Computed values

1. β-Si<sub>3</sub>N<sub>4</sub>(0001) slab terminated by 6.0 NH<sub>2</sub> and 6.0 NH per square nanometer of surface, surface N atom (bonded to 2 H and Si, and to Si of the adsorbate; level with the adsorbate-free surface's top heavy atom) beside intact adsorbed SiH2I2, adsorption density 0.67 nm⁻²: r²SCAN on r²SCAN+rVV10 geometries Bader charge of N (ground state) -1.71 e, Bader charge of N (with the core hole, counting its charge) -1.53 e
2. wurtzite AlN in P6<sub>3</sub>mc, #186, point defect Hf<sub>Al</sub>, in the q = +1 charge state: r²SCAN Bader charge of N (mean over 4 atoms 2.0 Å from the defect's centre) -2.18 e, Bader charge of N (one atom 2.9 Å from the defect's centre) -2.39 e, Bader charge of Al (mean over 3 atoms 3.1 Å from the defect's centre) 2.40 e, Bader charge of Al (mean over 7 atoms 3.2 Å from the defect's centre) 2.40 e, Bader charge of Al (one atom 4.9 Å from the defect's centre) 2.40 e
3. α-quartz SiO2(0001) with 9.7 geminal silanols per nm², N atom (in C8H26N4Sn; bonded to H, 2 C and Sn; donating an H bond to O) of reacted Sn(NMe2)4 (turned into C8H26N4Sn (with H2 from the slab, on O)), coverage 0.70 per nm²: r²SCAN on r²SCAN+rVV10 geometries (remark: other products may be lower) Bader charge of N (ground state) -1.25 e, Bader charge of N (with the core hole, counting its charge) -1.21 e, adsorbate's gain of Bader electrons with the core hole (which overstates the charge transfer) 0.14
4. p(2×1)-O/Mo(110) (0.5 ML, threefold hollow), N atom (in H3N2; bonded to H and N, and to 2 Mo of the surface) of the adsorbed product of the step N2H4 → NHNH2* + H* (N2H4 dissociates at a bond to H), adsorption density 0.89 nm⁻²: r²SCAN on r²SCAN+rVV10 geometries (remark: the product may have lower forms) Bader charge of N (ground state) -0.85 e, Bader charge of N (with the core hole, counting its charge) -0.89 e, adsorbate's gain of Bader electrons with the core hole (which overstates the charge transfer) 0.58
5. bare TiN(100) surface, N atom (bonded to 2 C and Hf) of intact adsorbed Hf(NMe2)4, adsorption density 0.86 nm⁻²: r²SCAN on r²SCAN+rVV10 geometries (remark: the hole is probably overscreened in this small cell; a charge-transfer final state, so the main line may lie higher) Bader charge of N (with the core hole, counting its charge) -1.19 e, adsorbate's gain of Bader electrons with the core hole (which overstates the charge transfer) 0.73
6. α-GaN, F<sub>i</sub>-Al<sub>Ga</sub> complex, in the q = -1 charge state: r²SCAN Bader charge of N (one atom 1.9 Å from the defect's centre) -1.74 e, Bader charge of N (mean over 2 atoms 2.0 Å from the defect's centre) -1.77 e, Bader charge of Ga (mean over 2 atoms 2.4 Å from the defect's centre) 1.68 e, Bader charge of Ga (mean over 2 atoms 2.7 Å from the defect's centre) 1.61 e, Bader charge of N (one atom 2.9 Å from the defect's centre) -1.78 e, Bader charge of N (mean over 3 atoms 3.0 Å from the defect's centre) -1.59 e
7. clean Ru(0001), N atom (bonded to 2 C and Mo) of intact adsorbed Mo(NMe2)4, adsorption density 0.99 nm⁻²: r²SCAN on r²SCAN+rVV10 geometries Bader charge of N (ground state) -1.18 e
8. hydroxylated monoclinic HfO2(001), with 7.6 bridging OH per nm², N atom (in C8H25HfN4; bonded to 2 C and Hf; one of 2 alike) of reacted Hf(NMe2)4 (turned into C8H25HfN4 (with H from the slab, on Hf and O)), coverage 0.95 per nm²: r²SCAN on r²SCAN+rVV10 geometries (remark: other products may be lower) Bader charge of N (ground state) -1.26 e, Bader charge of N (with the core hole, counting its charge) -1.19 e, adsorbate's gain of Bader electrons with the core hole (which overstates the charge transfer) 0.17, range of the initial-state N 1s shifts over the like atoms (highest less lowest) 0.33 eV
9. bare RuAl(110) surface, N atom (in C8H24N4Ta; bonded to 2 C and Ta; N-C 1.45 Å, N-Ta 2.04 Å) of reacted Ta(NMe2)5 (split into C8H24N4Ta (on Al and Ru), C2H5N (on Al and Ru) and H (on Ru)), adsorption density 1.00 nm⁻²: r²SCAN on r²SCAN+rVV10 geometries (remark: other products may be lower; the hole is probably overscreened in this small cell; a charge-transfer final state, so the main line may lie higher) Bader charge of N (with the core hole, counting its charge) -1.19 e, adsorbate's gain of Bader electrons with the core hole (which overstates the charge transfer) 0.84
10. m-ZrO<sub>2</sub>, H<sub>i</sub>-N<sub>O</sub> complex, charge +2, on the O site with 3 Zr at 2.05 to 2.16 Å, atom: N with 1 H at 1.02 Å, 1 O at 1.48 Å and 2 Zr at 2.18 to 2.30 Å, part of the defect: r²SCAN Bader charge of N (ground state) -0.84 e
11. clean Rh(111), N atom (in N2; bonded to N) of reacted N2O (split into N2 (on Rh) and O (on Rh)), adsorption density 1.01 nm⁻²: r²SCAN on r²SCAN+rVV10 geometries (remark: other products may be lower) Bader charge of N (ground state) 0.39 e, Bader charge of N (with the core hole, counting its charge) -0.63 e, adsorbate's gain of Bader electrons with the core hole (which overstates the charge transfer) 0.96
12. hydroxylated hexagonal La2O3(0001), with 10.0 OH per nm², N atom (in C6H18HfN3; bonded to 2 C and Hf; accepting an H bond from O; one of 3 alike) of the adsorbed product of the step O-H* + Hf(NMe2)4 → O-Hf(NMe2)3* + HNMe2, coverage 0.83 per nm²: r²SCAN on r²SCAN+rVV10 geometries (remark: one of several forms of this termination; the surface is metastable, as it has a lower form; the product may have lower forms; a little less sure, as it converged slowly) Bader charge of N (with the core hole, counting its charge) -1.21 e, adsorbate's gain of Bader electrons with the core hole (which overstates the charge transfer) 0.16
13. H:Si<sub>0.5</sub>Ge<sub>0.5</sub>(100)-(2×1) with both atoms of every dimer singly H-terminated, N atom (in C5H9N2, which has no bond to the surface; bonded to 3 C; one of 2 alike) of reacted 1,3-dimethylimidazol-2-ylidene (turned into C5H9N2 (with H from the slab, with no bond to the surface)), adsorption density 0.82 nm⁻²: r²SCAN on r²SCAN+rVV10 geometries (remark: one random arrangement of the alloy; other products may be lower) Bader charge of N (ground state) -1.32 e
14. CoSi<sub>2</sub>(111) (bare, Si-Co-Si termination), N atom (bonded to 2 C and Zr, and to Si of the surface; one of 3 alike) of intact adsorbed Zr(NMe2)4, adsorption density 0.91 nm⁻²: r²SCAN on r²SCAN+rVV10 geometries Bader charge of N (ground state) -1.50 e, Bader charge of N (with the core hole, counting its charge) -1.33 e, adsorbate's gain of Bader electrons with the core hole (which overstates the charge transfer) 0.54
15. clean (010)-oriented NiSi surface (Pnma convention, b shorter than a and c), N atom (in C6H18N3Si; bonded to 2 C and Si, and to Si of the surface) of reacted SiH(NMe2)3 (split into C6H18N3Si (on Si) and H (on Ni)), adsorption density 0.89 nm⁻²: r²SCAN on r²SCAN+rVV10 geometries (remark: the thin slab distorts; the surface is metastable, as it has a lower form; other products may be lower) Bader charge of N (ground state) -1.61 e, Bader charge of N (with the core hole, counting its charge) -1.39 e, adsorbate's gain of Bader electrons with the core hole (which overstates the charge transfer) 0.61
16. cubic Sc<sub>2</sub>O<sub>3</sub> in Ia-3, #206, V<sub>O</sub>-N<sub>O</sub> complex, charge +1, atom: N with 4 Sc at 1.99 to 2.29 Å, part of the defect: r²SCAN Bader charge of N (ground state) -1.76 e